Simulation summary

bixbyite In2O3 [Ia-3], P_O defect, charge +2, spin 1/2, about C1 symmetry, nucleus: In with 4 O at 2.07 to 2.17 Å and 1 P at 2.36 Å, 2.36 Å from the atom with the most spin by r²SCAN on HSE06 geometries (remark: this charge is never the stable one; the isotropic part lacks core polarization) → isotropic ¹¹⁵In hyperfine coupling a -101 MHz, axial ¹¹⁵In hyperfine coupling b (A∥ = a + 2b) 4.83 MHz